hybrid DFT (HSE06) run on 3C-SiC [F-43m], Au on Si's site, 3C polytype, charge -2, spin 1/2, about Cs symmetry, nucleus: C with 3 Si at 1.82 to 1.84 Å and 1 Au at 2.14 Å, with the most spin finished: isotropic ¹³C hyperfine coupling constant = 38.7 MHz, axial component b of the carbon-13 hyperfine tensor (A∥ = a + 2b) = 29.3 MHz, ∫(ρ↑ − ρ↓) dV over the atom's Voronoi cell = 0.306 electrons, l = 0 projected spin population in the atom's PAW sphere = 0.011 electrons, spin-up minus spin-down p occupation in the atom's PAW sphere = 0.164 electrons
DFT (PBEsol) run on nickel atom replacing aluminum at the Σ3 [1-10](111) symmetric tilt grain boundary in IrAl of CsCl type, solute coverage of one atom per 0.62 nm² (remark: not checked against measurements; the solute relaxes over 1 Å off that site) finished: impurity segregation energy at the most favourable site with respect to a substitutional lattice site in bulk IrAl (negative = exothermic) = 0.59 eV
HSE06-D3(BJ)//r2SCAN+rVV10 with a ωB97M-V cluster correction run on Ge(100)-(2×1):H with one H per dimer atom, etch step (*Ge)2(*GeH)Ge• + CHF3(g) → (*Ge)2(*GeH)GeF + CHF2(g) (the dangling bond taking F from CHF3), cell area 1.28 nm² (remark: not checked against measurements) finished: adsorption energy ΔE_ads of the unreacted species (more negative = more strongly bound) = -0.17 eV, E(separated products) − E(separated reactants) = 0.72 eV, reaction energy from separated reactants to adsorbed products = 0.53 eV, desorption energy of the gas-phase product = 0.19 eV
rev-vdW-DF2 run on otherwise H-saturated Si(110) surface, band of the Si-H stretch of SiH2 bonded to Cl and Ge (the lower in wavenumber of 2 such; one mode per cell) at the reacting site after the step SiH2Cl2(g) → SiH2Cl* + Cl* (at two bonded surface atoms (bare Si and bare Ge)), 1.3 nm² surface cell (remark: the product may have lower forms) finished: wave number (harmonic) = 2130 cm-1
r2SCAN+rVV10//rev-vdW-DF2 run on atomic I coadsorbed with 5.9 preadsorbed C2H5 per nm² on Ru(0001), supercell area of 1.02 nm² (remark: the same calculation in rev-vdW-DF2 missed its lab check on clean surfaces) finished: Ead (negative = bound) = -3.02 eV, change in adsorption energy relative to the clean surface (positive = weaker binding) = 0.88 eV
DD-PBE0 on HSE06 geometries run on hafnium zirconate [No. 7], aluminum incorporated on the zirconium sublattice paired with aluminum incorporated on the zirconium sublattice, polar orthorhombic phase, Hf and Zr in alternate (001) planes, charge -1, spin 1/2, about C1 symmetry, nucleus: Hf with 7 O at 2.03 to 2.32 Å, 2.21 Å from the atom with the most spin (remark: this charge is never the stable one) finished: ∫(ρ↑ − ρ↓) dV over the atom's Voronoi cell = -0.006 electrons
r2SCAN ΔSCF run on CuAu-I ordered InGaAs2 [No. 115], carbon incorporated on the arsenic sublattice paired with tellurium incorporated on the arsenic sublattice, In and Ga in alternate (001) planes (the real alloy is mostly random), charge 0, atom: C with 2 Ga at 2.00 to 2.03 Å and 2 In at 2.26 Å, part of the defect (remark: such values missed their lab check; one k-point can split like atoms by about 0.3 eV) finished: C 1s BE shift referenced to the carbon-on-arsenic defect with charge -1 = 0.24 eV, initial-state component of the C 1s XPS chemical shift, referenced to carbon substituting for arsenic in the -1 charge state = 0.23 eV, final-state contribution to the C 1s core-level shift relative to C on the As site in charge state -1 = 0.01 eV
hybrid DFT (HSE06) run on O_i near the m-HfO2(001)/a-SiO2 interface, 5.1 Å into the monoclinic HfO2 from interface 2, bonded to 3 Hf + 1 O at charge +2, bonded to 3 Hf at charge -2, Fermi level at the VBM of monoclinic HfO2, against O2 molecules (remark: one site in one model; the defect moves or rebonds away from this site; not checked against measurements) finished: formation energy, charge state 0 = 1.54 eV, formation energy, charge state -1 = 3.65 eV, formation energy, charge state -2 = 5.23 eV
rev-vdW-DF2 run on TiN(111) with a full layer of O where the next N would be and H on 1/3 of those O, band of the skeletal bend at Ti bonded to three N and three O (mixed with the motion of the slab's own bonds; 4 modes per cell), 0.9 nm² surface cell (remark: such values missed their lab check in r2SCAN+rVV10; an idealized termination; less sure, as it couples to atoms that were held) finished: intensity-weighted ⟨ν̃_harm⟩ = 306 cm-1
DFT (r2SCAN) run on amorphous indium-gallium oxide (1:5 In:Ga), O atom (bonded to 3 Ga; to 4 Ga without the defect; 3.33 Å from the defect) at interstitial H (charge +1; as a hydroxyl; nearest metals Ga at 2.5 Å, Ga at 2.6 Å, In at 2.7 Å, Ga at 3.2 Å and Ga at 3.4 Å) (remark: not checked against measurements; a learned potential made the glass; includes a lasting rearrangement of the glass; without the cell's charged background, about 0.2 eV higher per unit of positive charge; with the core hole its sign may differ) finished: initial-state O 1s core-level binding energy shift relative to the O average in the defect-free film = 0.00 eV, initial-state oxygen 1s core-electron binding energy minus that of the same atom without the defect = 0.22 eV
HSE06 (relaxed in HSE06) run on interstitial H in amorphous In-Ga-Sn oxide (In:Ga:Sn = 4:1:1), 14 sampled sites that can trap electrons, Fermi level at the conduction band minimum (remark: a learned potential made the glass; not checked against measurements) finished: percentage of sites with q = +1 as the lowest-energy charge state = 100 %
RPBE//rev-vdW-DF2 run on dissociation of adsorbed Ta(CH3)3Cl2 into adsorbed Ta(CH3)3Cl and Cl on the Ta-covered, Al-terminated Al3Ta(110) surface (17.9 Ta nm⁻²), supercell area of 1.4 nm² (remark: it binds differently on the clean surface) finished: change in apparent activation energy relative to the clean surface, both measured from the gas phase = -4.16 eV
ωB97M-V/C-PCM//B3LYP-D4 run on cleavage of Si-O in Si(C6H5)(OH)2-OSiH3 by the HF/H3O⁺ pair in water, Si(C6H5)(OH)2-OSiH3 being a cluster model of either a low-k film or a silane monolayer, 3 additional explicit water molecules, 1 M preassociated etchant, associative pathway (remark: this method missed its lab check) finished: G_rel of the 3rd intermediate (adduct, T = 25 °C, zero at isolated reactants) = 37.6 kJ/mol, relative Gibbs energy of the post-reaction complex (25 °C, separated reactants as zero) = 6.6 kJ/mol
HSE06-D3(BJ)//r2SCAN+rVV10 run on otherwise pristine AlN(10-10) surface, reaction GaCl2* + H* → GaCl* + HCl(g) (elimination from an adsorbed fragment; the group's Cl leaves with the other site's H) at two bonded surface atoms (Al-H and N-GaCl2), cell area 1.23 nm² (remark: its k-points omit Γ, so the gap may be too wide; the surface rearranged as it relaxed) finished: calculated thin-slab Eg including surface states prior to reaction = 3.73 eV, highest occupied orbital energy E_HOMO of the unreacted slab (vacuum level at zero) = -6.31 eV, slab LUMO energy relative to vacuum before the reaction step = -2.59 eV, calculated electronic gap of the thin slab model with its surface states following the reaction and release of any volatile product = 3.58 eV, highest occupied level of the slab relative to the vacuum level after the reaction and removal of any gaseous product = -6.27 eV, lowest unoccupied energy level of the product slab with respect to vacuum, without any gaseous by-product = -2.68 eV
HSE06 on r2SCAN geometries run on amorphous gallium-zinc oxide (1:1 Ga:Zn), Ga atom (bonded to 4 O; 3.72 Å from the defect) at an O vacancy (charge +2; the missing O was bonded to 2 Ga and 1 Zn; nearest metals Ga at 2.0 Å, Ga at 2.4 Å, Zn at 2.7 Å, Ga at 3.5 Å and Ga at 3.7 Å) (remark: such values missed their lab check; a learned potential made the glass) finished: ⁷¹Ga quadrupole coupling constant (C_Q) = 13.9 MHz
HSE06 ΔSCF run on a-Al2O3/a-InGaZnO4 stack, In atom (bonded to 5 O at 2.06 to 2.22 Å; 3.3 Å from the defect's centre; 1.3 Å into the amorphous InGaZnO4 from the interface) at an O vacancy with added S (charge +2; 0.7 Å into the amorphous InGaZnO4 from the interface) in a stack (remark: atoms' shifts narrowly missed their lab check; one small model of the interface; includes a wider rearrangement of the stack; atoms move off their sites) finished: In 3d CLS vs. mean BE inside defect-free a-InGaZnO4 = 0.83 eV
HSE06 ΔSCF on r2SCAN geometries run on zinc blende aluminium arsenide, zinc incorporated on the aluminum sublattice, charge -1, atom: As with 3 Al at 2.43 Å and 1 Zn at 2.46 Å, 2.5 Å from the defect (remark: such values missed their lab check; one k-point can split like atoms by about 0.3 eV) finished: As 3d core-level shift (CLS) referenced to the ideal bulk crystal = -0.64 eV
harmonic transition-state theory on optB88-vdW//rev-vdW-DF2 run on SiCl4* → SiCl3* + Cl* step on Si-terminated t-MoSi2(112) at a CO precoverage of 8.1 nm⁻², supercell area of 1.24 nm² (remark: the same calculation in rev-vdW-DF2 missed its lab check on clean surfaces' barriers; the layer has a lower arrangement that the search missed; the surface itself rearranges; counts from the reactant's rearranged layer; the top may be too high, as its layer is in a higher form than the reactant's; may include a further rebuilding of the surface; may be too fast, as any rise to the separated fragments isn't counted) finished: common logarithm of the reaction probability per surface collision from the gas phase at 300 °C, layer blocking not included = -7.8
DFT (PBEsol) run on Co-segregated Ir(111)/Ti(0001) coincidence interface, areal solute density 1/1.02 nm⁻², commensurate 16:13 surface cells, θ = 13.9°, ε(Ti) = 2.7%, 2.7% (remark: the same calculation in r2SCAN missed its lab check; an idealized interface, with no sites tried inside the Ti; the interface's composition is only metastable; a lower structure may exist; the conductor would break within itself first) finished: change in Griffith work of interfacial separation per solute atom (Rice-Wang, negative if embrittling), solute on the titanium fracture surface = -0.40 eV
transition-state theory on rev-vdW-DF2//r2SCAN+rVV10 run on α-cristobalite SiO2(101) with a single-silanol surface concentration of 4.9 × 10¹⁴ cm⁻², reaction Ta-O-H* + ZnEt2 → Ta-O-ZnEt* + C2H6 (next cycle's ligand exchange; following O-H* + TaCl5 → O-TaCl4* + HCl and then O-TaCl4* + H2O → O-TaCl3(OH)* + HCl and then O-TaCl3(OH)* + H2O → O-TaCl2(OH)2* + HCl and then O-TaCl2(OH)2* + H2O → O-TaCl(OH)3* + HCl and then O-TaCl(OH)3* + H2O → O-Ta(OH)4* + HCl; the grafted Ta is bonded to one O and one OH of the surface), cell area 1.63 nm² (remark: r2SCAN+rVV10 missed its lab check on barriers) finished: log10 of the reaction rate per free site (s⁻¹) from the gas phase at 1 Torr and 200 °C = 3.8, log10 of the reaction rate per free site (s⁻¹) from the gas phase at 1 Torr and 300 °C = 3.1, log10 of the reaction rate per free site (s⁻¹) from the gas phase at 1 Torr and 400 °C = 2.7, log10(k/s⁻¹) from the adsorbed state at 100 °C = 10.0, log10(k/s⁻¹) from the adsorbed state at 200 °C = 10.5, log10(k/s⁻¹) from the adsorbed state at 300 °C = 10.8
PBEsol ΔSCF on r2SCAN+rVV10 geometries run on bare (010)-oriented β-Ga2O3 surface, Cl atom (bonded to Mo, and to Ga of the surface; one of 2 alike) of intact adsorbed MoO2Cl2, 0.73 nm⁻² coverage (remark: its lab check passed, but had no case like this; the surface is metastable, as it has a lower form; at best metastable, as a reacted form is lower) finished: Cl 2p3/2 BE (vs. E_vac of the adsorbate-free surface, one-point calibration to experiment) = 204.65 eV
harmonic transition-state theory on rev-vdW-DF2 run on conversion of H2O* and I* to HI* and OH* on the Si-terminated (210) facet of HfSi (unit cell with b < c < a) (remark: this method missed its lab check on barriers; a lower minimum lies just before the saddle) finished: log10 of the forward rate constant in s⁻¹ at 200 °C, per site at unit coverages = 3.9, log10 of the forward rate constant in s⁻¹ at 300 °C, per site at unit coverages = 5.4, log10 of the forward rate constant in s⁻¹ at 400 °C, per site at unit coverages = 6.5
LAK on r2SCAN geometries run on In-Ga-Zn oxide (amorphous, 2:1:2 metal atomic ratio), O atom (bonded to 3 In and 1 Ga; 3.70 Å from the defect) at an O vacancy holding one H (charge +1; as H on metal; the missing O was bonded to 2 In and 1 Ga; nearest metals In at 2.0 Å, Ga at 2.0 Å, In at 2.1 Å, Ga at 3.2 Å and Zn at 3.6 Å) (remark: such values missed their lab check; a learned potential made the glass; includes a lasting rearrangement of the glass) finished: C_Q (e²qQ/h) of ¹⁷O = 1.87 MHz
r2SCAN on HSE06 geometries run on rutile titanium(IV) oxide, nickel incorporated on the titanium sublattice, charge -1, spin 1/2, about C2h symmetry, nucleus: O with 2 Ti at 1.87 to 2.02 Å and 1 Ni at 1.91 Å, 1.91 Å from the atom with the most spin, mean of 4 alike finished: eQV_zz/h at the ¹⁷O nucleus = -5.32 MHz, ∫(ρ↑ − ρ↓) dV over the atom's Voronoi cell = -0.028 electrons
r2SCAN+rVV10 run on SrTiO3(001) (tetragonal, TiO2-terminated), starting from the bare surface, with 5.0 O per square nanometre exchanged for 2 Cl apiece, 1.21 nm² supercell (remark: a rebuilt layer, which a real surface needn't reach) finished: q_Sr from Bader analysis before modification, averaged over surface Sr that will bond to 1 added Cl = 1.62 e, post-modification mean Bader charge of surface Sr bound to 1 added Cl = 1.62 e, initial mean bond distance to back-bonded O neighbors, intact bonds, for surface Sr that takes up 1 added Cl = 2.695 Å, dbb(Sr–O), mean over intact back bonds, after modification, surface Sr bonded to 1 added Cl = 2.774 Å
harmonic transition-state theory on r2SCAN+rVV10//rev-vdW-DF2 run on Ir(CH2CHCH2)(CO)2(ads) → Ir(CH2CHCH2)(CO)(ads) + CO(ads) on Ir(100) (remark: the same calculation in rev-vdW-DF2 missed its lab check on barriers) finished: log10(kf/s⁻¹) at 200 °C = 12.5, log10(kf/s⁻¹) at 300 °C = 12.6, log10(kf/s⁻¹) at 400 °C = 12.6, log10 of the reverse rate constant in s⁻¹ at 300 °C, per site at unit coverages = 7.0
transition-state theory on PBEsol with r2SCAN+rVV10's prefactor run on a single Mo adatom on Ta(110) with Mg in a quarter of its top layer (remark: not checked against measurements; the adatom is metastable, as it's lower once it enters or rearranges the surface; the added element's arrangement is assumed) finished: per-path rate constant for hopping in the lowest-barrier direction at 25 °C = 1.5e-16 s⁻¹, per-path rate constant for hopping in the lowest-barrier direction at 250 °C = 0.00035 s⁻¹
rev-vdW-DF2 run on antiparallel-stacked heterobilayer of CdCl2 atop GaSe with the stacking sequence AbbA CbA, stacking sequence read from the bottom up, capital letters denote anions, lattice-matched by strain (remark: not checked against measurements) finished: valence-band maximum (VBM) vs. vacuum above the slab = -5.916 eV, CBM vs. vacuum (top surface) = -4.367 eV
a mean-field microkinetic model on optB88-vdW//rev-vdW-DF2 (worse than guessing on published processes) run on thermal ALD of CuAl2 on Al/Cu-terminated θ-CuAl2(101) from Cu(dmap)2, then AlH3(N(CH3)3), doses: 10 Pa for 2 s then 100 Pa for 10 s, with 5 s purges, dmap: 1-dimethylamino-2-propoxide (remark: this model missed its lab check; the precursor already loosens a ligand as it lands; the model has no sink for the precursor's carbon, so any that stays limits growth; some by-products' volatility is assumed; saturation is unsure, as dense layers rebuild the surface; no growth of CuAl2, with solid C favoured; that may be false, as this functional puts deposition too far uphill; the co-reactant alone keeps depositing its own metal) finished: net GPC (Al, 100 °C) = 0.00 atoms/nm², net GPC (Cu, 100 °C) = 0.00 atoms/nm²
RPBE run on 2H-MoS2 [P63/mmc], F on S's site next to O on S's site, 2H polytype, at the measured lattice, charge -1, Cs symmetry finished: average distance between the defect O atom and 3 neighboring Mo atoms = 2.057 Å, average distance between the defect F atom and 2 neighboring Mo atoms = 2.165 Å
RPBE run on Mg-for-Ti substitution at the (131) twin interface in TiSi2 with the C54 structure, 1 solute atom per 0.73 nm², axes chosen with a < b < c (remark: not checked against measurements) finished: impurity segregation energy at the most favourable site with respect to a substitutional lattice site in bulk TiSi2 (negative = exothermic) = -0.48 eV
collision-limit rate theory on PW6B95-D3(BJ)//ωB97X-D3(BJ) run on the gas-phase protolysis InF3 + CH3CH2OH → In(CH3CH2O)F2 + HF (remark: the same calculation in ωB97M-V missed its lab check on rates; no saddle was found, and the real rate may be far lower; the pair may be trapped as a complex) finished: log10 k∞ at 100 °C (upper limit, k∞ in cm³ molecule⁻¹ s⁻¹) = -12.2, log10 k∞ at 200 °C (upper limit, k∞ in cm³ molecule⁻¹ s⁻¹) = -11.7, log10 k∞ at 300 °C (upper limit, k∞ in cm³ molecule⁻¹ s⁻¹) = -11.4, log10 k∞ at 400 °C (upper limit, k∞ in cm³ molecule⁻¹ s⁻¹) = -11.2